Simulation summary

Task: estimate the DFT-r2SCAN result for VCo in Pm-3m (+3% uniaxial strain along [111]).
Answer: stress along the uniaxial loading direction (positive for tension) 8.306 GPa

Q: What does PBEsol+SOC give for Ce2ZnNiN in P4/mmm?
A: The density of states N(E) averaged over approximately E$_{F}$ ± 0.2 eV is 2.128 states/eV per atom.

Task: estimate the r2SCAN0 result for Rb3ReO4 in Imm2 (+1.2% uniaxial strain along [001]).
Answer: reflectivity at 589 nm 7.959 %, index of refraction n for 589 nm light 1.786, optical constant k at λ = 589 nm 0.000, index of refraction n for 193 nm light 2.079 and optical constant k at λ = 193 nm 0.319

Q: What does HSE06+D3(BJ) give for monoclinic SnIrSe$_{4}$ in P2/m?
A: The E$_{f}$ is -0.45 eV per atom.

Q: What does optB88-vdW give for monoclinic W$_{3}$MoTe$_{8}$ in Pm?
A: The density of states N(E) averaged over approximately E$_{F}$ ± 0.4 eV is 0.266 states/eV per atom.

Task: estimate the DFT-r2SCAN result for tetragonal HoSb$_{2}$O$_{4}$Cl in P4/mmm.
Answer: V/N 15.6 Å³ per atom

Task: estimate the DFT-HSE06 result for Nb3Ga2 in P4/mbm.
Answer: density of states N(E) averaged over approximately E$_{F}$ ± 0.2 eV 0.324 states/eV per atom

Task: estimate the MACE-MPA-0 (machine-learned potential) result for Y3Ni2MnAl3 in P-62m (-1.5% biaxial strain in the (0001) plane).
Answer: V/N 18.8 Å³ per atom

Task: estimate the rev-vdW-DF2 result for tetragonal Au$_{3}$Ta$_{5}$ in P4/mmm.
Answer: E$_{f}$ -0.09 eV per atom

Q: What does DFT-HSE06 give for Ca2Co2CuO5 in Amm2 (+2% biaxial strain in the (001) plane) (remark: doubtful: the result may owe much to the strain of another method's geometry)?
A: The net magnetic moment μ is 0.50 Bohr magnetons per atom.

Task: estimate the DFT-PBEsol result for Ca4Bi2O in I4/mmm (+4.5% biaxial strain in the (100) plane, other dimensions held).
Answer: hole effective mass (harmonic mean over directions) 0.157 m_e, strain-induced change in total energy 32.99 meV atom⁻¹ and average in-plane stress (tensile positive) 4.217 GPa

Q: What does MS1 give for monoclinic Bi$_{2}$SrBaO$_{6}$ in Cm?
A: The E$_{f}$ is -1.88 eV per atom.